First-principles data

We ran r2SCAN+rVV10 on the etch step *RhF + *F → RhF2(g) (the Rh is an adatom, and takes F from the terrace) on Rh(111) with a terrace F coverage of 9.1 nm⁻² (0.99 nm² supercell) (remark: r2SCAN+rVV10's magnetism here may be an artefact) and found that its interatomic Rh-F distance in the activated complex (bond made by the reaction) is 2.79 angstrom, its Rh–F separation at the saddle point (shortest of 3 bonds broken in the reaction) is 2.02 angstrom, its length of the longest of 3 scissile Rh-F bonds in the transition-state geometry is 2.54 angstrom and its lower bound on the imaginary-mode wavenumber of the transition state is 111 cm⁻¹.